Computed values

(001) CrB-type SrSi surface in No. 63, 16.2 Å slab by GGA-PBE -> density of states within about 0.2 eV of the Fermi level 0.278 states/eV per atom
CuZnSSe in P3m1, (11-20) surface, 5.7 Å film by GGA-PBE -> density of states within about 0.2 eV of the Fermi level 0.813 states/eV per atom
NiSi, (001) surface slab, ~14 Å thick by GGA-PBEsol -> density of states within about 0.2 eV of the Fermi level 0.400 states/eV per atom
InAl3, (0001) surface slab, ~8 Å thick by MS2 (remark: doubtful) -> density of states within about 0.2 eV of the Fermi level 0.534 states/eV per atom
(10-10) NiAs-type VP surface, 8.0 Å slab by PW91 -> density of states within about 0.2 eV of the Fermi level 0.919 states/eV per atom
(101) BaCo2As2 surface in No. 139, 11.1 Å slab by r²SCAN (remark: doubtful) -> density of states within about 0.2 eV of the Fermi level 0.547 states/eV per atom, spin polarisation near the Fermi level -4.58 %, largest spin moment on one atom 1.231 μB
(001) rock-salt InP surface, 13.8 Å slab by GGA-PBEsol -> density of states within about 0.2 eV of the Fermi level 0.584 states/eV per atom
Td-WTe2, nanosheet, N = 2 layers by PBE+D3(BJ) -> density of states within about 0.2 eV of the Fermi level 0.193 states/eV per atom